formula & symmetry & theory & Hill-averaged Poisson ratio & polycrystalline longitudinal sound velocity [km s⁻¹] & speed of sound (shear waves, polycrystal) [km s⁻¹] & Debye temperature derived from elastic moduli [K] \\
\hline
Mo₇Ge & Pm3̄, no. 200 & DFT-PBEsol & 0.349 & 6.092 & 2.932 & 395.9 \\
LaAuCu₄ & F4̄3m, no. 216 & DFT-HSE06 & 0.393 & 3.590 & 1.507 & 200.4 \\
half-Heusler TiCoAs & F-43m & DFT-PBEsol & 0.271 & 6.602 & 3.699 & 506.8 \\
barium aluminum tantalate & Fm3̄m, no. 225 & PET-OMAD-S (machine-learned potential) & 0.258 & 6.243 & 3.566 & 507.6 \\